DFT results

[r²SCAN+rVV10] hydrogen-passivated Si(111) surface with one H per outermost Si atom, surface Si atom (bonded to H and 2 Si, and to O of the adsorbate; 0.3 Å above the adsorbate-free surface's top heavy atom) beside reacted MoO2Cl2 (split into Cl2MoO (on H and Si) and O (on Si)), θ = 0.87 nm⁻² (remark: other products may be lower): bond length Si-H = 1.48 Å, bond length Si-Si = 2.32 Å, bond length Si-O (to the adsorbate) = 1.68 Å